First-principles data

Cu2GaAsSe4 (I-42m) was studied in PET-OMat-S (machine-learned potential), where its lowest optical phonon at the zone centre (negative if imaginary) equals 51.34 cm⁻¹.
Y6Bi3TeSe2 (C2/m) was studied in PET-OMat-S (machine-learned potential), where its lowest optical phonon at the zone centre (negative if imaginary) equals 47.38 cm⁻¹.